DFT results

compound; system; method; remark; transition-state energy (relative to the separated reactants) [eV]
pristine (100) surface of TiN; reaction ZrCp(NMe2)3 → Zr(NMe2)3* + C5H5* (ZrCp(NMe2)3 = (cyclopentadienyl)tris(dimethylamido)zirconium), 1.16 nm² cell; RPBE//r2SCAN+rVV10; "r2SCAN+rVV10 missed its lab check on barriers; from a constrained structure, not a true saddle"; 2.18